Simulation summary

La4Ti2TcO12 (space group R-3)
functional: r²SCAN+U
volume: 12 Å³ per atom

Cd2AlAsS2 (space group Imm2)
functional: r²SCAN+rVV10
volume: 24 Å³ per atom

PtBe (space group P2$_{1}$3, cubic)
functional: DFT-r2SCAN
volume: 12 Å³ per atom

Rb$_{2}$TlGaS$_{4}$ (space group I$\bar{4}$2m, tetragonal)
functional: DFT-r2SCAN
volume: 27 Å³ per atom

CoPd5Pb2Bi2Se4 (space group C2)
functional: DFT-PBEsol
volume: 21 Å³ per atom

Y$_{3}$GeTaCl$_{5}$ (space group P2$_{1}$/m, monoclinic)
functional: r²SCAN+rVV10
volume: 25 Å³ per atom

Ni$_{2}$MoS$_{5}$ (space group Pmn2$_{1}$, orthorhombic)
functional: r²SCAN+rVV10
volume: 16 Å³ per atom

LiBe$_{4}$N$_{3}$ (space group P3m1, trigonal)
functional: DFT-r2SCAN
volume: 7 Å³ per atom